First-principles data

compound, case, method, remark, result
atomic Cl adsorbed on Si-terminated tetragonal MoSi2(112) precovered with 4.0 N(CH3)2 per nm², 1.24 nm² cell, rev-vdW-DF2, -, smallest bond length between Cl of the adsorbate and Si of the surface 2.16 Å
"atomic Cl adsorbed on Si(111), with one F on each top Si atom", coverage 0.87 per nm², r2SCAN+rVV10, an idealized termination; a bond of the surface opens, shortest Cl_ads–Si_surf bond distance 2.06 Å
atomic Cl surface species on the Si-terminated (110) face of Mo3Si, -, rev-vdW-DF2, -, smallest bond length between Cl of the adsorbate and Si of the surface 2.25 Å; smallest bond length between Cl of the adsorbate and Mo of the surface 2.68 Å
"Cl/C54-TiSi2(111) (Si-terminated, 17.6 preadsorbed Si/nm²)", periodic surface cell of 1.36 square nanometres, rev-vdW-DF2, the surface itself rearranges; the layer rearranges into a lower form than its reference; the layer has a lower arrangement that the search missed; the search may have missed a lower arrangement of the layer, smallest bond length between Cl of the adsorbate and Si of the surface 2.10 Å
TiCl4 adsorbed on a clean 4H-SiC (11-20) slab, 0.93 intact molecules per nm², r2SCAN+rVV10, -, shortest Cl_ads–Si_surf bond distance 2.16 Å; shortest Ti_ads–C_surf bond distance 2.00 Å; maximum adsorption-induced Ti–Cl bond length change 0.376 Å
"atomic Cl adsorbed on Si0.5Ge0.5(100), with OH on each dimer's Si and H on its Ge, on alternate sides of the row", coverage of 0.82 nm⁻², r2SCAN+rVV10, one random arrangement of the alloy; a bond of the surface opens, shortest Cl_ads–Si_surf bond distance 2.08 Å
SiMe3Cl adsorbed on bare β-Si3N4(0001), "coverage 0.67 per nm², intact", r2SCAN+rVV10, "the surface is metastable, as it has a lower form; at best metastable, as a reacted form is lower in r2SCAN+rVV10", shortest Cl_ads–Si_surf bond distance 2.25 Å; maximum adsorption-induced Si–Cl bond length change 0.145 Å